Computed values

| Compound | Symmetry | System | Theory | Electron affinity (EA) [eV] |
|---|---|---|---|---|
| BaSn2O3 | C2/c | (111) surface, ending in Sn over Ba, from the bulk band edges | HSE06 | 2.36 |
| BO$_3$Rh | R$\bar{3}$c | (10$\bar{1}$1) facet, a half layer of BO termination above O, from the bulk band edges | r²SCAN | 4.68 |
| MgSnF4 | P-1 | (1-10) surface, ending in half a plane of Sn2F2 over F, from the bulk band edges | r²SCAN | 2.29 |
| MgHg2CdSe4 | I-42m | (102) surface, ending in MgHg2CdSe4 over MgHg2CdSe4, from the bulk band edges | HSE06 | 5.03 |
| NNa$_5$O$_4$W | Cmc2$_1$ | (100) facet, 2 Na termination above 2 O, from the bulk band edges | HSE06 | -0.45 |
| O$_6$ScSnTa | P4$_2$nm | (100) facet, 3 O termination above ScSnTa, from the bulk band edges | HSE06 | 4.67 |
| SrCoF5 | C2/c | (110) surface, ending in F over F and F, from the bulk band edges | HSE06 | 7.26 |
| YNMO | P2$_1$/c | (10$\bar{1}$) facet, O termination above O and O, from the bulk band edges | r2SCAN+U | 3.92 |
| ordered Rb$_{0.5}$Li$_{0.5}$F | C2/c | (010) facet, 2 Rb termination above F, from the bulk band edges | HSE06 | -1.07 |
| (001) Rb2KScF6 surface | I4/m | outermost layer F, subsurface 2 Rb, from the bulk band edges | r²SCAN | -0.14 |
| aluminum selenate | R$\bar{3}$ | (10$\bar{1}$4) facet, O termination above O and AlO, from the bulk band edges | r²SCAN | 4.24 |
| ordered CdTe$_{0.75}$Se$_{0.25}$ | Pmm2 | (100) facet, Cd$_2$TeSe termination above Cd$_2$Te$_2$, from the bulk band edges | HSE06 | 4.35 |